Simulation summary

Compound; Space group; Theory; Calculated band gap [eV]
intermetallic CaPd3Sn2; P6/mmm; HSE06; 0.0
SrPd2ZnGa; I-4m2; r2SCAN; 0.0
Cs3RbCd2F9; P-3m1; HSE06; 0.0
TlCoZrS3; P21/m; HSE06; 1.1
lithium magnesium nickel fluoride Li2MgNiF6; R3; HSE06; 6.6
strontium silver iridium chloride SrAg2IrCl8; P2/m; r2SCAN+rVV10; 0.0
calcium iron palladium oxide Ca2FePdO6; P21/c; HSE06; 0.4
CsTlTcBr6; C2; HSE06; 2.3
Mg4InGa3; P4/mmm; r2SCAN; 0.0
zinc manganese fluoride ZnMnF4; Pnc2; HSE06; 4.5
Hg2Cs2GeBr4; I4/mmm; HSE06; 0.2
La6CoIrPt2; R3; r2SCAN; 0.0